Calculated properties

Crystal  Symmetry  Case  Method  Result
cadmium selenide (CdSe)  P6_3/mmc, hexagonal  -  LDA  electronic DOS in a window of about ±0.2 eV centered on the Fermi energy 0.079 states/eV per atom
Ru-Co compound Ru7Co3  P-6m2, hexagonal  -  r²SCAN  electronic DOS in a window of about ±0.2 eV centered on the Fermi energy 0.850 states/eV per atom; spin polarisation in the vicinity of the Fermi level -10.22 %; maximum spin magnetic moment on a single atom 1.838 μB
CuFeBi  P4/nmm  -  LDA  electronic DOS in a window of about ±0.2 eV centered on the Fermi energy 0.406 states/eV per atom; spin polarisation in the vicinity of the Fermi level -8.92 %; maximum spin magnetic moment on a single atom 2.471 μB
Co-Pt compound Co3Pt7  C2/m, monoclinic  -  r²SCAN  electronic DOS in a window of about ±0.2 eV centered on the Fermi energy 0.815 states/eV per atom; spin polarisation in the vicinity of the Fermi level -36.11 %; maximum spin magnetic moment on a single atom 2.281 μB
SrY4Se5  R-3m  -  r²SCAN  electronic DOS in a window of about ±0.2 eV centered on the Fermi energy 0.378 states/eV per atom
cobalt indium silicide CoIn2Si2  C2/m, monoclinic  at the lattice parameters of CoAl2Si2  GGA-PBEsol  electronic DOS in a window of about ±0.2 eV centered on the Fermi energy 0.340 states/eV per atom
NbNi3  P63/mmc  -  PBEsol+SOC  electronic DOS in a window of about ±0.2 eV centered on the Fermi energy 0.569 states/eV per atom
hexagonal tantalum disilicide  -  -  vdW-DF3-opt1  electronic DOS in a window of about ±0.2 eV centered on the Fermi energy 0.369 states/eV per atom
ordered Sr0.25Ca0.75Cu  P3m1, trigonal  uniaxial strain ε = +1% along [1-100]  LDA  electronic DOS in a window of about ±0.2 eV centered on the Fermi energy 0.528 states/eV per atom
LaIBr  P21/m  -  rev-vdW-DF2  electronic DOS in a window of about ±0.2 eV centered on the Fermi energy 0.774 states/eV per atom
Sr-Pd-Cu-Bi compound Sr2Pd3CuBi4  P-4m2, tetragonal  -  optB86b-vdW  electronic DOS in a window of about ±0.2 eV centered on the Fermi energy 0.451 states/eV per atom
Hf-Ru-Zn compound Hf4Ru5Zn  P4/mmm, tetragonal  -  optB88-vdW  electronic DOS in a window of about ±0.2 eV centered on the Fermi energy 0.338 states/eV per atom
Sn4SiGe3  R3m  -  LAK  electronic DOS in a window of about ±0.2 eV centered on the Fermi energy 0.081 states/eV per atom
strontium titanium hafnium oxide SrTi2HfO6  P4/mmm, tetragonal  at 2 GPa  optB88-vdW  electronic DOS in a window of about ±0.2 eV centered on the Fermi energy 0.478 states/eV per atom
SrCaN4  C2  at 4 GPa  r²SCAN  electronic DOS in a window of about ±0.2 eV centered on the Fermi energy 0.412 states/eV per atom
Ni-Cd compound Ni3Cd  I4/mmm, tetragonal  -  WC  electronic DOS in a window of about ±0.2 eV centered on the Fermi energy 1.346 states/eV per atom; average band velocity magnitude at E_F 1.817 10⁵ m/s; spin polarisation in the vicinity of the Fermi level -57.55 %; maximum spin magnetic moment on a single atom 0.402 μB